Computed values

Formula  Space group  System  Method  Remark  Result  experiment
CdI2-type VI2  P-3m1  -1.5% uniaxial strain along [1-100]  HSE06+D3  -  average lateral strain 0.332 %  -
tetragonal BaO$_2$  -  -  r²SCAN  -  static relative permittivity 14.0  static permittivity 10.7 (C11, at 2 MHz)
CaCu$_2$P  I$\bar{4}$m2  -  LDA  -  average volume per atom 17.1 Å³/atom  -
scheelite-type YVO$_4$  I4$_1$/a  +2% uniaxial strain along [001]  r²SCAN  -  strain energy 2.380 meV/atom; uniaxial stress σ (positive in tension) 3.179 GPa  -
Cd$_3$HgZn$_3$S$_7$  R3m  -  GGA-PBEsol  without LO-TO splitting  top zone-centre optical mode 334 cm-1  -
InGa$_4$P$_3$As$_2$  R3m  +1.5% uniaxial strain along [11-20]  GGA-PBEsol  -  average volume per atom 22.3 Å³/atom  -
La$_2$PbTiO$_6$  R$\bar{3}$  -  r²SCAN  doubtful  effective mass of electrons 2.54 m_e  -
Li$_2$PdCu$_9$  P$\bar{3}$m1  -  PET-OMat-S (machine-learned potential)  -  average volume per atom 12.2 Å³/atom  -